Compound; Symmetry; Case; Theory; Result
monoclinic InSc₃Y₂N₆; No. 5; As incorporated on the N sublattice (site 1 of 3), 1 in 18; PET-OMat-S (machine-learned potential); energy of substitution 3.52 eV
orthorhombic Fe₂Ca₂P₂CN; No. 74; -; HSE06 hybrid DFT; "DOS within ~0.4 eV of EF 0.215 states/eV per atom; electron spin polarization in an energy window around EF 12.55 %; largest single-site spin moment (m_max) 2.442 Bohr magnetons; alloy formation enthalpy from the P4/nmm parent compounds CaFePN and CaFePC -75.75 meV/atom"
Hf3Zr6N; Cmc21; -; HSE03; DOS within ~0.4 eV of EF 0.596 states/eV per atom
VPt3S2Se6; -; Rh substituting for Pt (site 3 of 3) in a sheet, 16.7% Rh; HSE06 hybrid DFT; EA 5.05 eV